DFT results

Compound	Symmetry	Theory	Result
C₂₀H₁₉Br	Pc	r2SCAN+SOC	r2SCAN gap with the coupling 3.11 eV
RbCuScS3	Cmcm	DFT (r2SCAN)	theoretical band gap 0.00 eV
melilite-type Ba₂CdGe₂O₇	-	DFT (r2SCAN)	hole mass (in the ab plane) 6.1 m_e; hole mass (along c) 2.7 m_e
BaSrPdPt	Amm2	DFT (r2SCAN)	mean Bader charge (Ba) 1.15 e; mean Bader charge (Sr) 1.34 e; mean Bader charge (Pd) -1.07 e; mean Bader charge (Pt) -1.43 e
AgInTiTe₃	P2₁/m	r2SCAN+rVV10	absorption of a small sphere in water (400 to 700 nm) 12 μm²/μm³; absorption of a small sphere in water (700 to 1350 nm) 3.2 μm²/μm³
NaPu(CO₃)₂	Pmc2₁	DFT (r2SCAN)	sizes of spin moments (with spin-orbit coupling, Pu) 4.36 μB
Hf₄W₂Al₃C₃	C2/c	DFT (r2SCAN)	volume 15.0 Å³ per atom
KPaP2	R-3m	r2SCAN+rVV10	field gradient Vzz (K) -2.02 ×10²¹ V/m²; field gradient's asymmetry (K) 0.00; quadrupole coupling size (K) 2.94 MHz; highest NQR line (K) 1.47 MHz; field gradient Vzz (Pa) 28.2 ×10²¹ V/m²; field gradient's asymmetry (Pa) 0.00
Ba₃Ag₃Al₈	Immm	DFT (r2SCAN)	mean interband ε2 from 800 to 2500 nm 33
TaNi₃Se₄	P4̄3m	hybrid DFT (HSE06)	theoretical least direct gap 1.73 eV
YPdSn₃	Cmmm	DFT (r2SCAN)	electrons per atom (filled shells, Y 4d) 2.0; band centre from the Fermi level (filled shells, Y 4d) -2.20 eV; electrons per atom (filled shells, Pd 4d) 9.3; band centre from the Fermi level (filled shells, Pd 4d) -4.09 eV; electrons per atom (filled shells, Sn 5s) 1.4; band centre from the Fermi level (filled shells, Sn 5s) -8.00 eV
body-centered cubic Sn	-	DFT (r2SCAN)	mean Bader charge (Sn) 0.00 e
Ba₁₁P₁₀	Immm	r2SCAN+rVV10 shifted to the HSE06 gap	refractive index at long wavelengths 3.01; electronic permittivity 9.07; refractive index at 589 nm 3.74; birefringence at long wavelengths 0.061; birefringence at 589 nm 0.093; onset of direct absorption at 1 per μm 1.48 eV
C₁₄H₈N₂O₄	Pc	r2SCAN+rVV10 shifted to the HSE06 gap	refractive index at long wavelengths 1.88; electronic permittivity 3.52; refractive index at 589 nm 1.96; birefringence at long wavelengths 0.434; birefringence at 589 nm 0.499; Abbe number 14
Bi₄FeS₇	C2/m	hybrid DFT (HSE06)	theoretical least direct gap 1.80 eV
Ba₁₀LaBi₉O₃₀	P1̄	hybrid DFT (HSE06)	theoretical band gap 1.17 eV